DFT results

* hydroxylated (101) face of α-cristobalite SiO2 with 4.9 OH nm⁻² present as single silanols, band of the symmetric C-H stretch of CH3 bonded to Si (3 modes per cell) at the reacting site before the step O-SiMe3* + Al2Me6 → O-Al2Me5* + SiMe4 (earlier: SiMe3(NMe2) binds at O-H and loses NMe2 as HNMe2), 1.6 nm² cell: PBEsol (remark: such values missed their lab check in r2SCAN+rVV10) harmonic vibrational frequency (intensity-weighted average) 2945 cm⁻¹
* gallium nitride, lithium on the gallium site, charge -2, C3v symmetry, local vibrational mode: the 2nd highest of 7, mostly of atoms other than the defect's Li: RPBE at r2SCAN's lattice (remark: may lie within the host's longitudinal optical band) harmonic frequency 730 cm⁻¹
* adsorbate-free Mo(110), band of the Si-C stretch of CH3 bonded to Si (one mode per cell) at the reacting site before the step Cl* + SiMe3* → SiMe3Cl (earlier: SiMe3Cl dissociates at its bond to Cl), 1.1 nm² cell: rev-vdW-DF2 (remark: such values missed their lab check in r2SCAN+rVV10) harmonic vibrational frequency 643 cm⁻¹
* bixbyite In2O3 (Ia-3), Mg on In's site next to Si on In's site, charge 0, C1 symmetry, local vibrational mode: the 2nd highest of 6 found about its light atoms, mainly a stretch of O-Si: r2SCAN (remark: its lab check passed, but had no case like this; the structure may be metastable in r2SCAN; further local modes may be missing) harmonic frequency 768 cm⁻¹, harmonic LVM frequency ω with ³⁰Si instead of ²⁸Si as the defect Si atom 763 cm⁻¹, harmonic vibrational frequency with ¹⁸O substituted for ¹⁶O at an O site 1.69 Å from the defect Si atom 754 cm⁻¹
* 2H-molybdenum disulfide (P6_3/mmc), selenium–hydrogen defect pair (Se_S–H_i), 2H polytype, at the measured lattice, charge 0, C1 symmetry, local vibrational mode: the 2nd highest of 3, a bend or wag of H across its bond to S: RPBE harmonic frequency 578 cm⁻¹
* bare β-Ga2O3(010), band of the antisymmetric Si-C stretch of CH3 bonded to Si (mixed with the rock of CH3 bonded to Si; one mode per cell) at the reacting site after the step SiMe3(NMe2) → SiMe3* + NMe2*, 1.4 nm² cell: PBEsol (remark: such values missed their lab check in r2SCAN+rVV10; the product may have lower forms) harmonic vibrational frequency 656 cm⁻¹
* gallium antimonide, beryllium–vacancy defect pair (Be_Ga–V_Sb), charge 0, Cs symmetry, local vibrational mode: the 3rd highest of 3: HSE06 at r2SCAN's lattice ω_harm (64-site cell, 1 k-point) 268 cm⁻¹
* bare Si(111)-2×2 with adatoms, band of the Si-B stretch of BH2 bonded to Si (one mode per cell) at the reacting site after the step BH3(g) → BH2* + H* (at an adatom and the nearest rest atom (bare Si and bare Si)), 1.5 nm² cell: r2SCAN+rVV10 (remark: the product may have lower forms) harmonic vibrational frequency 655 cm⁻¹, vibrational wavenumber in the harmonic approximation with hydrogen exchanged for deuterium 612 cm⁻¹
* bare Ge(100), with buckled dimers (p(2×2)), band of the C-H stretch of CH2 bonded to C and N (the higher in wavenumber of 2 such; one mode per cell) at the reacting site after the step Hf(NEtMe)4 → Hf(NEtMe)3* + NEtMe*, 1.3 nm² cell: rev-vdW-DF2 (remark: the product may have lower forms) harmonic vibrational frequency 2927 cm⁻¹
* Ru(0001), with a quarter layer of O in hcp hollows (2×2), band of the antisymmetric C-H stretch of CH3 bonded to Pt (6 modes per cell) at the reacting site after the step Pt(MeCp)Me3 → C9H15Pt* + H* (Pt(MeCp)Me3 dissociates at a C-H bond of the ring's methyl), 1.0 nm² cell: PBEsol (remark: such values missed their lab check in r2SCAN+rVV10; the product may have lower forms) harmonic vibrational frequency (intensity-weighted average) 3041 cm⁻¹
* HfZrO4 (Pc), W on Hf's site next to interstitial H, polar orthorhombic phase, Hf and Zr in alternate (001) planes, charge 0, C1 symmetry, local vibrational mode: the 2nd highest of 3: HSE06 at r2SCAN's lattice harmonic frequency 1293 cm⁻¹
* hexagonal lanthanum oxide, silicon–vacancy defect pair (Si_La–V_O), charge +2, at a 6-fold site of O, C1 but nearly Cs symmetry, local vibrational mode: the 2nd highest of 4, mainly a stretch of O-Si: RPBE at r2SCAN's lattice (remark: its lab check passed, but had no case like this) harmonic frequency 821 cm⁻¹
* beta-silicon carbide, boron–hydrogen defect pair (B_C–H_i), 3C polytype, charge 0, C2v symmetry, local vibrational mode: the 2nd highest of 3, a bend or wag of H across its bond to B: r2SCAN harmonic frequency 1556 cm⁻¹, ω_harm (defect H → D) 1133 cm⁻¹
* aluminum arsenide, oxygen–hydrogen defect pair (O_As–H_i), charge +2, Cs symmetry, local vibrational mode: the 3rd highest of 7, a bend or wag of H across its bond to O: RPBE at r2SCAN's lattice ω_harm (64-site cell, 1 k-point) 571 cm⁻¹
* adsorbate-free Al(111), band of the rock of CH3 bonded to Si (mixed with the antisymmetric Si-C stretch of CH3 bonded to Si; the 2nd highest in wavenumber of 3 such; 2 modes per cell) at the reacting site before the step SiMe3* → SiMe2* + Me* (earlier: SiMe3(NMe2) dissociates at its bond to NMe2), 1.1 nm² cell: r2SCAN+rVV10 (remark: such values missed their lab check in r2SCAN+rVV10) harmonic vibrational frequency (intensity-weighted average) 725 cm⁻¹
* cubic yttrium oxide, aluminum–oxygen defect pair (Al_Y–O_i), charge 0, C1 symmetry, local vibrational mode: the 2nd highest of 2, mainly a stretch of O-Al: r2SCAN (remark: its lab check passed, but had no case like this; may lie within the host's longitudinal optical band) harmonic frequency 648 cm⁻¹, harmonic vibrational frequency with ¹⁸O substituted for ¹⁶O at an O site 1.84 Å from the defect Al atom 634 cm⁻¹
* hydroxylated alpha-Al2O3 (0001) carrying 15.3 × 10¹⁴ bridging OH/cm², band of the O-H stretch of hydrogen-bonded OH bonded to two Al (2 modes per cell) at the reacting site before the step O-H* + Ru(EtCp)2 → O-Ru(EtCp)* + EtCpH, 1.4 nm² cell: r2SCAN+rVV10 (remark: such values missed their lab check in r2SCAN+rVV10) harmonic vibrational frequency (intensity-weighted average) 3583 cm⁻¹, vibrational wavenumber in the harmonic approximation with hydrogen exchanged for deuterium 2608 cm⁻¹
* aminated m-HfO2(001) (bridging NH2: 3.8 nm⁻², bridging OH: 3.8 nm⁻²), band of the bend of NH bonded to two Hf and Si (the higher in wavenumber of 2 such; one mode per cell) at the reacting site after the step N-H* + SiMe3(NMe2) → N-SiMe3* + HNMe2, 1.1 nm² cell: PBEsol (remark: such values missed their lab check in r2SCAN+rVV10; the product may have lower forms) harmonic vibrational frequency 1080 cm⁻¹
* adsorbate-free Ir(111), band of the rock of CH3 bonded to O (2 modes per cell) at the reacting site before the step OMe* + H* → MeOH (earlier: MeOH dissociates at a bond to H), 1.0 nm² cell: PBEsol (remark: such values missed their lab check in r2SCAN+rVV10) harmonic vibrational frequency (intensity-weighted average) 1092 cm⁻¹
* hydrogen-terminated Si0.5Ge0.5(100) (2×1 reconstruction, one hydrogen atom at each end of every dimer), band of the symmetric C-H stretch of CH3 bonded to C (3 modes per cell) at the reacting site after the step Si-H* + Hf(NEtMe)4 → Si-Hf(NEtMe)3* + HNEtMe, 1.2 nm² cell: PBEsol (remark: one random arrangement of the alloy; the product may have lower forms) harmonic vibrational frequency (intensity-weighted average) 2950 cm⁻¹
* adsorbate-free Rh(111), band of the up-and-down vibration of H bonded to three Rh (one mode per cell) at the reacting site before the step NMe2* + H* → HNMe2 (earlier: HNMe2 dissociates at a bond to H), 1.0 nm² cell: PBEsol (remark: such values missed their lab check in r2SCAN+rVV10) harmonic vibrational frequency 1132 cm⁻¹
* zinc oxide, gallium–nitrogen defect pair (Ga_Zn–N_O), charge 0, Cs symmetry, local vibrational mode: the highest of 4, mainly a stretch of Ga-N: r2SCAN (remark: its lab check passed, but had no case like this) harmonic frequency 732 cm⁻¹, harmonic frequency ω with nitrogen-15 substituted for the defect's nitrogen-14 atom 710 cm⁻¹
* gallium arsenide, oxygen–hydrogen defect pair (O_As–H_i), charge 0, C3v symmetry, local vibrational mode: the highest of 4, mainly a stretch of Ga-H: HSE06 at r2SCAN's lattice (remark: the cell may be too small) ω_harm (64-site cell, 1 k-point) 2071 cm⁻¹
* hexagonal germanium dioxide, hydrogen interstitial, charge +1, C1 symmetry, local vibrational mode: the highest of 3, mainly a stretch of O-H: HSE06 at r2SCAN's lattice (remark: rough, as the stretch pulls hard on its neighbours) harmonic frequency 3357 cm⁻¹